Simulation summary

r2SCAN+rVV10 gives the (10-10) surface of wurtzite lithium iodide a surface energy of 0.2 J/m².
a photodiode's simulation (drift-diffusion, with HSE06's gap and AMSET on r2SCAN's bands) gives orthorhombic SiAsSe in Pnna, #52 a photodiode bandwidth of 0.89 GHz, a bandwidth-efficiency product of 0.89 GHz, a saturation current density of 42.9 A/cm² and a quantum efficiency at 355 nm of 100 %.
r2SCANh gives monoclinic Hg2WO4 (mercurous tungstate) in C2/c, #15 a calculated least direct gap of 2.96 eV, a calculated band gap with spin-orbit coupling of 2.81 eV, a density of 9.44 g/cm³ and an energy above competing phases of -35 meV/atom.
HSE06 hybrid DFT gives tetragonal LiTl4F5 in I4/m, #87 a calculated least direct gap of 2.98 eV.